First-principles data

r2SCAN + spin-orbit coupling predicts that intermetallic Zr3Fe2 in P4/mmm, No. 123 has a magnetic anisotropy energy density of 0.086 MJ/m³ and a magnetocrystalline anisotropy energy of 0.024 meV per magnetic atom. r2SCAN + spin-orbit coupling predicts that Mn3Pt5 in Cmmm has a magnetic anisotropy energy density of 0.28 MJ/m³, a magnetocrystalline anisotropy energy of 0.070 meV per magnetic atom, a μ₀H_a of 1.7 T, a κ (magnetic hardness) of 1.42 and a theoretical limit of the magnetic energy product (BH)_max of 35 kJ/m³. r2SCAN + spin-orbit coupling gives Sr6ScCr(BO3)6 in R-3, No. 148 a magnetic anisotropy energy density of -0.0025 MJ/m³ and a magnetocrystalline anisotropy energy of -0.0059 meV per magnetic atom. r2SCAN + spin-orbit coupling predicts that intermetallic CaLaMg2Co in P4/mmm, No. 123 has a magnetic anisotropy energy density of 0.11 MJ/m³ and a magnetocrystalline anisotropy energy of 0.091 meV per magnetic atom.